Calculated properties

With LDA, we obtain for the (001) face of rock-salt tantalum(IV) carbide (space group Fm$\bar{3}$m, cubic) (13.4-Å-thick slab) a density of states within about 0.2 eV of the Fermi energy of 0.264 states/eV per atom. Calculations on a (001) film of Fe$_{2}$MgO$_{3}$ (~13 Å thick, outermost Fe replaced by Mn) with PBE+D2 yield a density of states within about 0.2 eV of the Fermi energy of 0.762 states/eV per atom, a spin polarization ratio near the Fermi energy of -31.43 % and a maximum site-projected spin moment of 3.800 Bohr magnetons. With PBE, we obtain for the (11-20) surface of ZnPtAs2 (space group R3m) (8.2 Å film) a density of states within about 0.2 eV of the Fermi energy of 0.336 states/eV per atom. With PBE, we obtain for PtNiGe2 (space group Pmc21) a density of states within about 0.2 eV of the Fermi energy of 0.293 states/eV per atom. With PBE+rVV10L, we obtain for rhombohedral AgAu (space group R$\bar{3}$m, rhombohedral) a density of states within about 0.2 eV of the Fermi energy of 0.292 states/eV per atom and a ⟨v$_{F}$⟩ of 13.12 10⁵ m/s. Calculations on Ni2AuSn (space group Fm-3m) with PBE yield a density of states within about 0.2 eV of the Fermi energy of 0.555 states/eV per atom, a ⟨v$_{F}$⟩ of 6.386 10⁵ m/s, a polycrystalline shear modulus in the Voigt-Reuss-Hill approximation of 26.60 GPa, a Young's modulus E in the Hill approximation of 75.27 GPa, a single-crystal elastic constant C11 of 155.5 GPa and a single-crystal elastic constant C12 of 143.7 GPa. With PBE, we obtain for a (110) film of NbRu$_{2}$Ti (~9 Å thick, outermost Ru replaced by Co) (remark: doubtful) a density of states within about 0.2 eV of the Fermi energy of 0.894 states/eV per atom. Calculations on the (0001) surface of Au2InGa2 (space group P63/mmc) (12.8 Å film) with LDA yield a density of states within about 0.2 eV of the Fermi energy of 0.376 states/eV per atom. Calculations on the (010) surface of WNbGeSi3 (space group Amm2) (4.6 Å film) with PBEsol yield a density of states within about 0.2 eV of the Fermi energy of 0.723 states/eV per atom. With r2SCAN, we obtain for the (001) face of monoclinic CoCrSi$_{2}$ (space group P2$_{1}$, monoclinic) (9.0-Å-thick slab) a density of states within about 0.2 eV of the Fermi energy of 0.448 states/eV per atom, a spin polarization ratio near the Fermi energy of -5.15 % and a maximum site-projected spin moment of 2.950 Bohr magnetons. Calculations on the (110) face of C11b Ni$_{2}$Ta (11.2-Å-thick slab) with PBE yield a density of states within about 0.2 eV of the Fermi energy of 0.583 states/eV per atom. Calculations on the (11$\bar{2}$0) face of hexagonal AgCo (space group P$\bar{6}$m2, hexagonal) (9.3-Å-thick slab) with PBEsol yield a density of states within about 0.2 eV of the Fermi energy of 1.185 states/eV per atom and a maximum site-projected spin moment of 1.789 Bohr magnetons. With LDA, we obtain for the (010) face of orthorhombic C$_{3}$MoSi$_{2}$ (space group Imm2, orthorhombic) (4.8-Å-thick slab) a density of states within about 0.2 eV of the Fermi energy of 0.156 states/eV per atom. Calculations on Ba2Ag2PBi (space group P-6m2) with PBEsol (remark: doubtful) yield a density of states within about 0.2 eV of the Fermi energy of 0.085 states/eV per atom. With LDA, we obtain for the (110) face of beta′-CuZn (4.2-Å-thick slab) a density of states within about 0.2 eV of the Fermi energy of 0.498 states/eV per atom. With WC, we obtain for the (110) face of tetragonal Rh$_{2}$TiW (space group P4/mmm, tetragonal) (9.8-Å-thick slab) a density of states within about 0.2 eV of the Fermi energy of 1.065 states/eV per atom. Calculations on trigonal As$_{2}$Ga$_{3}$N (space group P3m1, trigonal) with PBEsol+D3(BJ) yield a density of states within about 0.2 eV of the Fermi energy of 0.096 states/eV per atom. Calculations on a (110) film of YCu (about 7 Å thick) with PBEsol yield a density of states within about 0.2 eV of the Fermi energy of 0.894 states/eV per atom. With WC, we obtain for cubic VZn$_{3}$ (space group Pm$\bar{3}$m, cubic) a density of states within about 0.2 eV of the Fermi energy of 0.475 states/eV per atom and a ⟨v$_{F}$⟩ of 3.716 10⁵ m/s. With PBE, we obtain for the (10$\bar{1}$0) face of trigonal vanadium hemicarbide (space group P$\bar{3}$m1, trigonal) (5.0-Å-thick slab) a density of states within about 0.2 eV of the Fermi energy of 1.268 states/eV per atom. Calculations on the (001) face of orthorhombic rhodium monogermanide (space group Pnma, orthorhombic) (9.7-Å-thick slab) with PBE yield a density of states within about 0.2 eV of the Fermi energy of 0.531 states/eV per atom. Calculations on a (110) film of boron monophosphide (~10 Å thick, outermost P replaced by Sb) with PBE yield a density of states within about 0.2 eV of the Fermi energy of 0.170 states/eV per atom. Calculations on a (110) film of BiNa (~12 Å slab cut parallel to {100} of the cubic parent structure, with Li occupying the outermost Na sites) with r2SCAN (remark: doubtful) yield a density of states within about 0.2 eV of the Fermi energy of 0.597 states/eV per atom. With WC, we obtain for the (111) face of cubic nickel (space group Fm$\bar{3}$m, cubic) (12.2-Å-thick slab) a density of states within about 0.2 eV of the Fermi energy of 1.797 states/eV per atom, a spin polarization ratio near the Fermi energy of -80.37 % and a maximum site-projected spin moment of 0.720 Bohr magnetons.